Simulation summary

an O vacancy holding one H in amorphous In-Zn oxide (In:Zn = 1:3), mean over 4 sites with 2 In + 2 Zn around the site | DFT-HSE06 (remark: a learned potential made the glass; not checked against measurements; leaves out levels buried in the valence band; some of its traps are shallow in r2SCAN, and may ionise in a larger cell) | occupied Kohn-Sham defect level with respect to the conduction band edge, charge -1: -0.45 eV
O-vacancy defect in amorphous SnO2, mean over sites | DFT-r2SCAN (remark: a learned potential made the glass; probably too shallow; leaves out levels buried in the valence band, so may be too shallow; some of its traps are shallow in r2SCAN, and may ionise in a larger cell) | occupied Kohn-Sham defect level with respect to the conduction band edge, charge 0: -0.43 eV
V_O containing one H in amorphous In_4Sn_1Zn_1O_x, mean over sites | DFT-r2SCAN (remark: a learned potential made the glass; not checked against measurements; leaves out levels buried in the valence band, so may be too shallow; some of its traps are shallow in r2SCAN, and may ionise in a larger cell) | occupied Kohn-Sham defect level with respect to the conduction band edge, charge -1: 0.01 eV
an O vacancy in amorphous In-Ga-Mg oxide (In:Ga:Mg = 1:1:1), mean over 4 sites with 3 In + 1 Mg around the O site | DFT-HSE06 (remark: a learned potential made the glass; probably too shallow; leaves out levels buried in the valence band) | occupied Kohn-Sham defect level with respect to the conduction band edge, charge 0: -1.38 eV
missing oxygen atom in amorphous In-Sn oxide with an In-to-Sn atomic ratio of 9:1, mean over sites | DD-PBE0 (remark: a learned potential made the glass; leaves out levels buried in the valence band, so may be too shallow; some of its traps are shallow in r2SCAN, and may ionise in a larger cell) | occupied Kohn-Sham defect level with respect to the conduction band edge, charge 0: -1.23 eV
an O vacancy in amorphous In-Ta oxide (In:Ta = 5:1), mean over 3 sites with 3 In around the O site | DFT-HSE06 (remark: a learned potential made the glass; probably too shallow; leaves out levels buried in the valence band; some of its traps are shallow in r2SCAN, and may ionise in a larger cell) | occupied Kohn-Sham defect level with respect to the conduction band edge, charge 0: -1.43 eV
an O vacancy in amorphous In-Sc oxide (In:Sc = 5:1), mean over sites | DD-PBE0 (remark: a learned potential made the glass; leaves out levels buried in the valence band, so may be too shallow) | occupied Kohn-Sham defect level with respect to the conduction band edge, charge 0: -1.78 eV
oxygen vacancy in amorphous In–Si–Zn–O (In:Si:Zn = 3:1:2), mean over 3 sites with 2 In + 2 Zn around the O site | DFT-HSE06 (remark: a learned potential made the glass; probably too shallow; leaves out levels buried in the valence band; some of its traps are shallow in r2SCAN, and may ionise in a larger cell) | occupied Kohn-Sham defect level with respect to the conduction band edge, charge 0: -1.00 eV
O vacancy holding one H in amorphous Ga-Sn oxide (Ga:Sn = 1:1), mean over sites | HSE06 (relaxed in HSE06) (remark: a learned potential made the glass; not checked against measurements; leaves out levels buried in the valence band, so may be too shallow; some of its traps are shallow in r2SCAN, and may ionise in a larger cell) | occupied Kohn-Sham defect level with respect to the conduction band edge, charge -1: -0.99 eV